Simulation summary

[r2SCAN with HSE06's opening] amorphous SiO2/largely crystalline HfO2 with a mixed oxide layer of 75% Sr and 25% Ge (remark: a learned potential made the glass): calculated slab band gap = 4.727 eV
[r2SCAN+rVV10 with HSE06 band edges] cubic CdS(100)/orthorhombic As2O5(100) heterojunction: VBO (CdS − As2O5) = 1.54 eV, CBO (CdS − As2O5) = -0.13 eV
[r2SCAN with HSE06 band edges] Pt3Si/AlGaN2(10-10) (remark: this method failed its lab check): E_c − E_F at the interface = 1.85 eV, E_F − E_v at the interface = 2.34 eV
[DFT-r2SCAN] crystalline HfTiN2/amorphous ZrO2, interfacial oxygen 7 nm⁻² (remark: a learned potential made the glass): workfunction of the detached gate metal = 5.349 eV
[DFT-r2SCAN] crystalline NbZr/amorphous HfO2, interfacial oxygen 7 nm⁻² (remark: a learned potential made the glass): workfunction of the detached gate metal = 3.588 eV, work of adhesion W_ad for rigid separation = 2.705 J/m^2
[r2SCAN+rVV10] monolayer ZrSe3 on 1T-TaSe2: work of adhesion W_adh for rigid separation = 0.286 J/m^2, interfacial spacing = 3.43 angstrom, contact work function = 4.835 eV
[r2SCAN+rVV10] Ce(001) in contact with anti-CdI2-structured Ta2C(01−12): ideal work of separation = 3.38 J/m^2, min(W_sep, 2γ_metal) = 2.92 J/m^2, Young contact angle θ_Y = 0 deg, interfacial separation = 1.90 angstrom
[r2SCAN+rVV10] cubic FeNi3(111) grown on rhombohedral Sb2Te3(0001) (remark: this method failed a lab check: work of separation): ideal work of separation = 1.47 J/m^2
[DFT-r2SCAN] NiSi2 on ZnTe(110): interfacial energy = 1.14 J/m^2
[r2SCAN+rVV10] Os(0001) on Al2SiO5(101) (andalusite structure): interfacial separation = 1.99 angstrom
[r2SCAN+rVV10] Pm-3m TmAu(100) on C2/m As2Te3(201) (remark: this method failed a lab check: work of separation): ideal work of separation = 2.72 J/m^2
[r2SCAN+rVV10] hexagonal Hf5Ge3(10-10) grown on tetragonal Pb2ZrTiO6(100) [perovskite (110)]: shortest distance across the interface = 2.10 angstrom, interfacial dipole = 0.82 eV
[DFT-r2SCAN] AuGa2/AlN(000-1): interfacial energy = 1.67 J/m^2
[r2SCAN+rVV10] monoclinic Al2O3(100) grown on cubic HgF2(110): ideal work of separation = 1.14 J/m^2, shortest distance across the interface = 1.82 angstrom, interfacial dipole = 0.42 eV
[r2SCAN with HSE06 band edges] PtTe2/diamond(110) (remark: this method failed its lab check): E_c − E_F at the interface = 4.28 eV, E_F − E_v at the interface = 1.02 eV
[r2SCAN+rVV10] cubic Ag(111) grown on trigonal Se(10-10): shortest distance across the interface = 2.60 angstrom, interfacial dipole = 0.15 eV